Calculated properties

| Formula | Space group | Theory | Modulus of rigidity [GPa] | Young's modulus [GPa] |
|---|---|---|---|---|
| monoclinic Mg2Ni3O6 | C2/m | r2SCAN meta-GGA | 95 | 237 |